o-hafnium oxide (Pca21), Si–Ti complex (Si_Hf–Ti_Hf), charge -3, spin 3/2, about C1 symmetry, nucleus: O with 1 Si at 1.67 Å, 1 Hf at 2.11 Å and 1 Ti at 2.20 Å, 2.2 Å from the atom with the most spin; HSE06 (remark: a state with opposed spins is lower; the ground state is unsure; the electron may be partly the host's own); isotropic ¹⁷O HFCC -13.5 MHz; electron–nuclear dipolar coupling constant T for ¹⁷O (A∥ = A_iso + 2T) -2.98 MHz; Voronoi spin population of the atom 0.090 electrons; integrated s spin density inside the atomic PAW sphere 0.004 electrons; PAW-sphere p spin population of the atom 0.041 electrons
m-zirconia, Zr-site Tc (Tc_Zr), charge 0, spin 3/2, about C1 symmetry, nucleus: O with 1 Tc at 1.94 Å and 2 Zr at 2.07 to 2.18 Å, 1.94 Å from the atom with the most spin; PBEsol on HSE06 geometries; isotropic ¹⁷O HFCC -0.44 MHz; electron–nuclear dipolar coupling constant T for ¹⁷O (A∥ = A_iso + 2T) 3.53 MHz; ¹⁷O NQCC -2.67 MHz; Voronoi spin population of the atom 0.138 electrons
α-alumina, Cl–Cl complex (Cl_O–Cl_O), charge +1, spin 1/2, about C1 symmetry, nucleus: O with 4 Al at 1.84 to 1.97 Å, 2.6 Å from the atom with the most spin; DD-PBE0 on HSE06 geometries (remark: this charge is never the stable one); isotropic ¹⁷O HFCC -130 MHz; electron–nuclear dipolar coupling constant T for ¹⁷O (A∥ = A_iso + 2T) -12.5 MHz; ¹⁷O NQCC 2.18 MHz; Voronoi spin population of the atom 0.100 electrons
HfZrO4 (Pc), Ta on Hf's site next to Y on Hf's site, polar orthorhombic phase, Hf and Zr in alternate (001) planes, charge +1, spin 1/2, about C1 symmetry, nucleus: O with 2 Hf at 2.06 to 2.11 Å and 1 Zr at 2.18 Å, 2.71 Å from the atom with the most spin; PBEsol on HSE06 geometries (remark: a lower, rearranged state exists); isotropic ¹⁷O HFCC -4.89 MHz; electron–nuclear dipolar coupling constant T for ¹⁷O (A∥ = A_iso + 2T) -12.0 MHz; ¹⁷O NQCC 0.77 MHz; Voronoi spin population of the atom 0.076 electrons